- C1 Ga2 Ru2 Sr1 (space group P4/mmm, #123): r2SCAN meta-GGA shear modulus 96.3 GPa, E-modulus 234 GPa, Poisson's ratio 0.22, theoretical density 7.56 g/cm³, bulk modulus under hydrostatic loading 130 GPa, elastic anisotropy index Aᵁ 0.40
- Ca2V2O7 (calcium pyrovanadate) (space group P-1, #2): r2SCAN meta-GGA linear pressure coefficient of E_g 12.2 meV/GPa, theoretical band gap volume deformation potential -0.84 eV, theoretical volume deformation potential of the minimum direct band gap -0.72 eV, bulk modulus under hydrostatic loading 69.2 GPa
- Nb2CrB2 (space group P4/mbm): r2SCAN meta-GGA mean atomic volume 11 A^3/atom
- Cl7 Tl3 U1 (space group P1, #1): r2SCAN+U Bader volume averaged over Tl sites 33.1 Å³, Bader volume averaged over U sites 18.9 Å³, Bader volume averaged over Cl sites 32.0 Å³